DFT results

TaMoS$_4$ (tantalum molybdenum sulfide), two-dimensional (2D) nanosheet, uniaxial ΔL/L$_0$ = -0.5% along the in-plane direction orthogonal to a shortest lattice vector / GGA-PBEsol / work function: 6.0 eV
tetragonal Mn-Fe-Pd-Pt compound MnFe$_3$Pd$_2$Pt$_2$ (space group P4mm, tetragonal) / PET-OMat-S (machine-learned potential) / average volume per atom: 14 A^3/atom
Sb$_2$Te$_3$ (antimony telluride), two-dimensional (2D) nanosheet / HSE / CBM depth below vacuum: 4.0 eV
cubic Sb$_2$Ti$_2$O$_7$ (space group Fd$\bar{3}$m, cubic) / GGA-PBEsol / elastic tensor component C$_{44}$: 69.54 GPa / Poisson's ratio (Hill): 0.314 / longitudinal acoustic velocity (polycrystalline average): 7.084 km/s / polycrystalline transverse sound velocity: 3.690 km/s / Debye temperature from elastic constants: 538.4 K
monoclinic Si$_8$C$_3$Ge$_5$ (space group Cm, monoclinic) / GGA-PBEsol / DOS near E$_F$ (about ±0.4 eV): 0.161 states/eV per atom
2H delafossite copper indium oxide, -1.6% isotropic strain within the (11$\bar{2}$0) plane / PET-MAD-S 1.6+D3(BJ) (machine-learned potential) / strain energy: 5.938 meV/atom / average in-plane stress (σ$_{xx}$ + σ$_{yy}$)/2 (tensile > 0): -4.459 GPa
rhombohedral GaTe (gallium telluride) (space group R3m, rhombohedral) / MS2 (remark: doubtful: the gap is so narrow that the bands may be inverted) / hole eff. mass (directional harmonic avg.): 0.175 m₀; vs experimental value: GaTe (monoclinic, C2/m): hole mass = 1.34 m_e
wurtzite germanium carbide (space group P6$_3$mc, hexagonal), starting prototype: wurtzite / PET-MAD-S 1.6+D3(BJ) (machine-learned potential) / G$_H$: 148.2 GPa / aggregate Young's modulus Y (VRH): 349.9 GPa / E − E(P3m1): 14.16 meV/atom / Poisson's ratio (Hill): 0.180 / empirically estimated Vickers hardness: 22.38 GPa / longitudinal acoustic velocity (polycrystalline average): 7.991 km/s